CH3C(CH2)O* → CH3C(CH)O* + H* on Cu(111); optB88-vdW//rev-vdW-DF2 (remark: not checked against measurements); energy of reaction with all species adsorbed separately 0.45 eV
YZnSn (P63/mmc, #194), r2SCAN-relaxed structure; GGA-PBEsol; ballistic conductance per unit area across the (0001) plane 0.0951 ×10¹⁵ S/m²; ballistic conductance per unit area across the (10-10) plane 0.180 ×10¹⁵ S/m²; ballistic conductance per unit area across the (11-20) plane 0.180 ×10¹⁵ S/m²; ballistic conductance per unit area across the (10-11) plane 0.179 ×10¹⁵ S/m²
[TiF(OH)4]− in water, five-coordinate TBP, S = 0; B3LYP-D4/C-PCM with no outer waters; bond distance d(O–H) for the H with the most positive atomic charge 0.970 Å; zero-point energy 137.3 kJ mol⁻¹; titanium coordination number (CN) 5
Ru(0001), with a quarter layer of O in hcp hollows (2×2), surface O atom (bonded to 3 Ru, and to Si of the adsorbate; 0.4 Å above the adsorbate-free surface's top heavy atom) beside the adsorbed product of the step SiMe3(NMe2) → SiMe3* + NMe2*, coverage 0.99 per nm²; r2SCAN on r2SCAN+rVV10 geometries (remark: the product may have lower forms); Bader effective charge of oxygen in the ground state -1.33 e; net Bader charge of the core-ionized oxygen atom, core-hole charge included -0.88 e